Computed values

W$_2$CoPt$_9$ (#123) was studied in EAM (force field), where its Voigt–Reuss–Hill shear modulus equals 48.06 GPa, its isotropic Young's modulus in the Voigt–Reuss–Hill (VRH) scheme equals 134.9 GPa, its elastic tensor component C$_{11}$ equals 284.0 GPa, its elastic tensor component C$_{12}$ equals 220.4 GPa, its elastic tensor component C$_{13}$ equals 209.1 GPa and its elastic tensor component C$_{33}$ equals 252.9 GPa.